| formula | symmetry | case | method | remark | defect formation energy E^f for a mid-gap Fermi level [eV] |
|---|---|---|---|---|---|
| K4BeP2 | R-3m | Eu on K's site, site 6c at 0 0 0.21, in the growth that favours it most | r2SCAN+rVV10 with HSE06 band edges | further charges may be stable | 0.38 |
| ZnInGaO₄ | R3m | substitutional Mg on the Zn site (Mg_Zn), growth conditions most conducive to defect formation | r2SCAN with HSE06 band edges | - | -0.04 |